compound, space group, functional, result
Rh7Ni, "Immm, no. 71", r²SCAN, density of states within about 0.4 eV of the Fermi energy 1.209 states/eV per atom; spin polarisation near the Fermi level -6.76 %; maximum atom-resolved spin moment 1.129 μB
Sb2SnTe5, "P1, no. 1", r2SCAN+D3(BJ), formation energy per atom -0.04 eV/atom